Calculated properties

compound, symmetry, case, theory, remark, result, lab value
Co6PdNi, "Pmm2, #25", -, r2SCAN-L, -, formation energy 0.0 eV/atom, -
Rb4ZrTiAs4, I222, on the lattice of Rb4ZrTiSb4, DD-RSH-CAM, -, calculated band gap 1.5 eV, -
BeCu2SiTe4, "I-42m, #121", -, mBEEF, -, formation energy -0.2 eV/atom, -
Rb2KNbO4, "I-42m, #121", -, PBE0, -, calculated smallest direct gap 5.568 eV, -
C8H16N2O8S2, "P-1, #2", -, OFR2, -, calculated band gap 3.4 eV, -
Ru2CoSn, F-43m, -, PET-OMat-S (machine-learned potential), -, volume 15 Å³/atom, -
Ba3SrZr2S4Te4, "Amm2, #38", -, SevenNet-l3i5 (machine-learned potential), -, volume 31 Å³/atom, -
Ga3AlN2As2, "P3m1, #156", -, r2SCAN+SOC, -, volume 16 Å³/atom, -
AuIn2Bi, R3m, on the lattice of AgIn2Bi, HSE06, -, density of states within about 0.2 eV of the Fermi level 0.309 states/eV per atom; mean Fermi velocity 11.17 10⁵ m/s, -
HfRuRhIn, "P-43m, #215", -1.5% biaxial strain in the (111) plane, PET-OMAD-S (machine-learned potential), -, "energy relative to the unstrained cell 8.284 meV/atom; mean in-plane stress, positive in tension -5.555 GPa", -
GdNi2P2, "I4/mmm, #139", -, r2SCAN, -, density of states within about 0.2 eV of the Fermi level 0.306 states/eV per atom; spin polarisation near the Fermi level 1.23 %; largest spin moment on one atom 6.780 μB, -
La3Al4Ge2, "C2/m, #12", -, r2SCAN+SOC, -, volume 24 Å³/atom, -
Ga4AlAs2Sb3, Imm2, -, CAM-B3LYP, -, calculated smallest direct gap 3.456 eV, -
Sc3RuCoAl3Ga, "P-6, #174", -, SCAN+rVV10, -, density of states within about 0.4 eV of the Fermi level 0.529 states/eV per atom, -
Ba3SnF2, "Cmcm, #63", at 1 GPa, r2SCAN, -, onset of strong absorption (10 per μm) 1.290 eV; reflectance at 589 nm 39.68 %; refractive index at 589 nm 3.097; extinction coefficient at 589 nm 1.937; refractive index at 193 nm 0.749; extinction coefficient at 193 nm 0.833, -
Zr3TaSe8, "C2/m, #12", -, r2SCAN, -, density of states within about 0.4 eV of the Fermi level 0.324 states/eV per atom, -
B2 RuGa, Pm-3m, "+1.5% biaxial strain in the (001) plane, other dimensions held", PBEsol, without LO-TO splitting, highest zone-center phonon 208 cm-1, -
LaAu2Li2, "I4/mmm, #139", -0.8% biaxial strain in the (001) plane, HSE06, -, density of states within about 0.2 eV of the Fermi level 0.424 states/eV per atom, -
ZnGeO3, "R32, #155", -, SevenNet-l3i5 (machine-learned potential), -, volume 10 Å³/atom, -
Fe2CoNiB4, "Amm2, #38", -, PBEsol, -, longest distance from B to its first shell of neighbours 2.143 Å, -
K2MoOCl5, I4mm, "-3% uniaxial strain along [100], other dimensions held", revTPSS, -, magnetic moment 0.0 μB/atom, -
BiNiO3, "R-3c, #167", -, OFR2, -, volume 11 Å³/atom, -
ZnIn2SnO6, "R3, #146", -, r2SCAN, -, volume 12 Å³/atom, -
Ga2Al2As3Sb, R3m, -, r2SCAN, -, bulk modulus 67 GPa, -
C10H10F6BrN2P, "C2/m, #12", -, r2SCAN+rVV10+SOC, doubtful, electron effective mass 2.78 m_e, -
CaSnO3, P4/mbm, -, r2SCAN, -, onset of strong absorption (10 per μm) 4.479 eV; reflectance at 589 nm 11.00 %; refractive index at 589 nm 1.993; extinction coefficient at 589 nm 0.000; refractive index at 193 nm 2.434; extinction coefficient at 193 nm 0.438, -
VNb2WSi4, "Pmmm, #47", at 12 GPa, r2SCAN, -, density of states within about 0.2 eV of the Fermi level 0.525 states/eV per atom, -
15R-SiC, "R3m, #160", -0.8% uniaxial strain along [1-100], r2SCAN, -, calculated smallest direct gap 3.690 eV, "unstrained SiC (cubic, F-43m): smallest direct gap 6.0 eV (300 K)"
Ni3AgIn5, "I-4m2, #119", -, PET-OMat-S (machine-learned potential), -, lowest optical phonon at the zone centre (negative if imaginary) 57.99 cm⁻¹, -
NbZrGe2O8, P-42m, -, revTPSS, doubtful: it includes the strain energy of another functional's geometry, formation energy -2.1 eV/atom, -
Co2Pd2Pt, "I4mm, #107", on the lattice of Co2Pd2Ni, r2SCAN, -, density of states within about 0.2 eV of the Fermi level 0.905 states/eV per atom; spin polarisation near the Fermi level -61.76 %; largest spin moment on one atom 2.052 μB; orbital moment of the most magnetic element 0.079 μB, -
SnHfWS6, "P3m1, #156", -, LDA, doubtful: it includes the strain energy of another functional's geometry, formation energy -0.9 eV/atom, -